crystal & symmetry & system & theory & remark & ionization energy [eV] & experimental value \\
\hline
Cs2MnBr6 & - & slab cut parallel to the (111) plane, about 12 Å thick (on the ordered crystal's own axes), with K for the outermost Cs & DFT-LDA & - & 6.10 & - \\
ZrTi2SnSe8 & - & neutral vacancy on the Ti sublattice in a sheet, 24-atom cell & HSEsol & - & 6.33 & - \\
CdS & R3m & (11-20) surface, 4.1 Å film & GGA-PBEsol & - & 6.10 & CdS (P63mc): ionisation energy 7.21 eV \\
Pt2SSe3 & Pm & nanosheet, 1 layer & vdW-DF2 & doubtful & 6.20 & - \\
Al2SbBi & I-42d & (110) surface, 8.8 Å film & r²SCAN+rVV10 & - & 4.82 & - \\
Pb2SnS3 & Immm & (100) surface, 4.1 Å film & HSE & - & 5.19 & - \\
Ruddlesden-Popper Rb3Cd2Cl7 & - & (100) surface, 7.8 Å film & HISS+SOC & - & 7.30 & - \\
Sr2ZnPAs & P2_1/m & (100) surface, 7.0 Å film & GGA-PBEsol & - & 3.17 & - \\
ZrSnSe4 & - & nanosheet & r²SCAN+rVV10 & - & 6.36 & - \\
SrSbS2I & P2_1/m & (110) surface, 4.2 Å film & r²SCAN & - & 6.14 & - \\
RbNa4I5 & C2/m & (100) surface, 13.4 Å film & N12 & - & 5.59 & - \\
In5AlAs6 & P31m & (10-10) surface, 19.1 Å film & HSE & - & 5.28 & - \\
HfPtSe3Te & Cm & nanosheet, 2 layers & r²SCAN+D3(BJ) & doubtful & 4.74 & - \\
Rb2AgRhCl6 & P-3m1 & (11-20) surface, 10.4 Å film & DFT-LDA & - & 5.53 & - \\
BaV2O6 & C2/m & (010) surface, 5.6 Å film & r²SCAN & - & 7.30 & - \\
TlSe-type TlInTe2 & - & (101) surface, 8.1 Å film & HSE & - & 5.09 & - \\
CdHg2S3 & Cmc2_1 & (100) surface, 6.2 Å film & HSE & - & 6.55 & - \\
Sn2S3 & - & nanosheet & HSE & - & 6.15 & - \\
KInTe2 & I4/mcm & (100) surface, 17.1 Å film & MGGAC & - & 6.02 & - \\
HgZn2S2Se & R3m & (11-20) surface, 9.8 Å film & r²SCAN+D3(BJ) & - & 5.69 & - \\
CsY2TlSe4 & P-6m2 & (11-20) surface, 8.3 Å film & optPBE-vdW & - & 4.66 & - \\
SiAsS & - & neutral vacancy on the Si sublattice in a sheet, 36-atom cell & GGA-PBEsol & - & 5.28 & - \\
NaLuSe2 & R-3m & (11-20) surface, 10.0 Å film & HSE & - & 5.24 & - \\
monoclinic InNbO4 & - & (001) surface, 7.7 Å film & HSE & - & 7.62 & - \\